Calculated properties

crystal	symmetry	case	method	result	experiment
BaCu₂SnSe₄	Ama2	-	hybrid DFT (HSE06)	calculated band gap E_g 1.5 eV	band gap 1.8 eV
NaMnF4	C2/c	double counting: following, kelvin: 600	PBEsol+DMFT at 600 K	smaller of the magnetic-ion shares of the valence and conduction band edge states in DMFT, taken as 0 when no gap exists or a wide band sets it 78 %	-
CaCu2Ga	Pmma	-	DFT (r2SCAN)	density 5.61 g/cm^3; energy relative to competing phases 21 meV atom⁻¹; E_coh 3.46 eV atom⁻¹; DOS(E_F) 0.39 per eV per atom	-
Cs₂SnTeS₂	C2/m	-	r2SCAN+rVV10	volume per atom 41 Å3/atom	-
CaCu₂S₂	P3̄m1	-	HSEsol	calculated minimum direct band gap 2.42 eV; density 4.57 g/cm^3; energy relative to competing phases -30 meV atom⁻¹	-
Rb₂CuAuBr₆	I4/mmm	-	r2SCAN+rVV10	density 5.01 g/cm^3; energy relative to competing phases -5 meV atom⁻¹; E_coh 2.87 eV atom⁻¹	-
GdPd₂Cd₆	R3̄	-	DFT (PBE)	magnetization M 0.8 μ_B/atom	-
Rb₃AuC₄	R3̄m	-	DD-r2SCANH with spin-orbit coupling	E_g^dir − E_g (DD-r2SCANH) 0.06 eV	-
LuCuP2Se6	P-31c	-	hybrid DFT (HSE06)	calculated minimum direct band gap 2.00 eV	-
Cs₂TlBi	Fm3̄m	-	hybrid DFT (HSE06)	calculated minimum direct band gap 0.92 eV	-
KLi₂BSe₃	P2₁/m	-	DFT (PBE)	magnetization M 0.0 μ_B/atom	-
Cs2Au2Sn	I-42d	-	DFT (r2SCAN)	volume per atom 38 Å3/atom	-
CdZnCl₄	P2/m	-	r2SCAN+rVV10	formation energy from the elements -1.4 eV atom⁻¹	-
Pb₅O₄S	P2₁/m	species: O2 S	r2SCAN+rVV10	reaction energy for O₂ evolution 5.09 eV per molecule; relative mass loss Δm/m_0 for the first O₂ release step 5.7 %; S release energy relative to solid S 1.34 eV per S atom; mass of sulfur liberated in step 1 relative to initial sample mass 2.8 %	-
Pr₃Mg₅Te₈	P3m1	-	DFT (r2SCAN)	density 4.83 g/cm^3; energy relative to competing phases 49 meV atom⁻¹; DOS(E_F) 0.31 per eV per atom	-
LaICl₂	Cmcm	-	DFT (r2SCAN)	formation energy from the elements -2.4 eV atom⁻¹	-